At the r2SCAN meta-GGA level, CuHg8Zn7O16(20-1) surface (space group C2/m) shows a γ_surf of 0.74 J m-2.
At the the study of a defect in DD-RSH-CAM (with r2SCAN's lattice and size correction) level, Ti on Ta's site in AlTaO4 (space group C2/m) shows a DD-RSH-CAM donor transition level below the conduction band minimum of 5.65 eV, a defect acceptor ionization energy EA − EV from DD-RSH-CAM of 2.83 eV and a deepest defect level from the nearest band edge (DD-RSH-CAM) of 2.83 eV.
According to r2SCAN meta-GGA, Y2CuGe (space group Amm2) has a net spin moment of 0.00 μ_B/atom.
At the r2SCANh level, CuAl(SO4)2 (space group C2/m) shows a calculated band gap of 4.32 eV.
According to r2SCAN meta-GGA, PtSnSb (space group P2/m) has a calculated band gap of 0.00 eV.
At the r2SCAN meta-GGA level, PdO2 (space group Pnnm) shows a ΔHf of -0.45 eV atom⁻¹.
When CuInSe2 (I-42d) is measured, the band gap is 1.0 eV (chalcopyrite, direct), the band gap is 1.0 eV (chalcopyrite, 298 K) and the density is 5.75 g/cm³. At the HSE06+D3 level, α-CuInSe2 shows a calculated lowest direct bandgap of 0.93 eV, a calculated electronic band gap Eg with SOC included of 0.84 eV, a calculated density of 5.88 g/cm³ and a decomposition energy ΔEd (compound minus competing phases) of -54 meV/atom.
At the DFT-LDA level, Hf2B3 (space group Cmcm) shows a shear modulus G of 215 GPa and an E of 498 GPa.
According to r2SCAN meta-GGA, Y15VSe16S16 (space group P1) has a cell volume per atom of 24.3 Å³ per atom.
According to r2SCAN meta-GGA, Y4GeS3(01-18) surface (space group R-3m) has a γ_surf of 0.71 J m-2.
At the r2SCAN meta-GGA level, Pb2MgUO6 (space group P21/c) shows a ΔHf of -2.42 eV atom⁻¹.
According to r2SCAN meta-GGA, yavapaiite-type BaGe(PO4)2(001) surface (space group C2/m) has a γ_surf of 0.86 J m-2.
According to G0W0@r2SCAN, MgHfN2 (space group I4_1/amd) has a calculated Eg (G0W0) of 1.93 eV.
At the r2SCAN meta-GGA level, Fe2Pd6Cu(010) surface (space group Fmmm) shows a work function of 4.70 eV.
In experiments on ThN (NaCl-type, Fm-3m), the bulk modulus is 175 GPa (synchrotron XRD). At the r2SCAN meta-GGA level, ThN (space group P4/nmm) shows a bulk modulus B of 40 GPa.
According to r2SCAN meta-GGA, ZrMo2O8(110) surface (space group C2/c) has a VBM depth below vacuum of 9.21 eV.
At the r2SCAN meta-GGA level, Ta11MoSi24(11-1) surface (space group C2) shows a γ_surf of 2.14 J m-2.
According to r2SCAN meta-GGA, Zr2Zn2In (space group Cmmm) has an elongation of the crystal's equilibrium form of 1.09, a flatness of the equilibrium crystal shape of 1.03, a percentage area of the main crystallographic form in the equilibrium habit of 38 %, a Wulff-shape surface energy Σγ_hkl A_hkl/ΣA_hkl of 1.61 J m-2, a formation energy of a 5-nanometer particle of -0.172 eV atom⁻¹ and a sphericity Ψ of the equilibrium particle shape of 0.94.
According to r2SCAN meta-GGA, the (100) surface of TiAg3 (space group Pmmn) has a work function of 4.22 eV.
At the DFT-LDA level, Ta2W5 (space group R-3m) shows a bulk modulus B of 302 GPa.
According to r2SCAN+U+rVV10, BiNi2SbO6(1-12) surface (space group P-1) has a VBM depth below vacuum of 6.52 eV.
According to r2SCAN meta-GGA, Ni8Ir2Ge (space group C2/m) has a maximum atomic magnetic moment μ_max of 0.64 Bohr magnetons, a saturation magnetic polarisation Js of 0.43 T, an absolute DOS spin polarization at EF of 52 % and an energy of the lowest non-ferromagnetic order relative to the ferromagnetic state of 7 meV per magnetic atom.
According to r2SCAN+rVV10, the (001) surface of Cu3NbTe2Se2 (space group Cmm2) has a γ_surf of 0.59 J m-2.
At the r2SCAN meta-GGA level, F at infinite dilution in TaNb2C3 (space group C2/m) shows a ΔH_sol(F on C site) of -2.47 eV, a solution energy of F on the C site at saturation of 1.40 eV and a F_C defect relaxation volume ΔV_rel of 5.0 Å3.